Simulation summary

crystal; system; method; result
second intermediate in the aqueous cleavage of the V-O bond of VO(OH)2-OVO(OH)2 (a cluster model of V2O5) by H2O2 (keeping its O-O bond); "3 further explicit waters, etchant at 1 mol/L, a path on which the metal first binds the new group; at this point: with the bond whole and a new group other than water on the metal"; ωB97M-V/SMD//B3LYP-D4; "V-O WBO (bond to leaving group) 0.67; IAO charge on the central V atom 1.43 e; q_IAO(leaving O) -0.77 e"
TS1 for V-O cleavage of VO(OH)2-OVO(OH)2 (V2O5 cluster model) by HF + H3O⁺ in aqueous solution; "3 further explicit waters, etchant at 1 mol/L, its parts already together, a path on which the metal first binds the new group; at this point: V-F forms and H transfer"; ωB97M-V/SMD//B3LYP-D4; "V-O WBO (bond to leaving group) 0.76; IAO charge on the central V atom 1.52 e; q_IAO(leaving O) -0.73 e; Wiberg bond index (WBI) for the incipient V–F bond 0.17"
the transition state in the aqueous cleavage of the V-O bond of VO(OH)2-OVO(OH)2 (a cluster model of V2O5) by OH⁻; "3 further explicit waters, etchant at 1 mol/L, hydrolysis; at this point: V-O breaks"; ωB97M-V/SMD//B3LYP-D4; "V-O WBO (bond to leaving group) 0.11; IAO charge on the central V atom 1.43 e; q_IAO(leaving O) -0.74 e"
third saddle point along the reaction path for V–O bond rupture by H3PO4 in water-solvated VO(OH)2-OVO(OH)2 (cluster model for V2O5); "3 further explicit waters, etchant at 1 mol/L, a path on which the metal first binds the new group; at this point: V-O breaks"; ωB97M-V/SMD//B3LYP-D4; "V-O WBO (bond to leaving group) 0.08; IAO charge on the central V atom 1.43 e; q_IAO(leaving O) -0.73 e"